DFT results

At the r²SCAN level, a (100) slab of Ca2TiTcO6 (#14) shows an E_surf of 1.4 J m-2.

At the r2SCAN+U level, Ni2ZrO5 (#55) shows a mass density of 6.07 g cm⁻³ and an E_hull (compound itself excluded from the hull) of 72 meV per atom.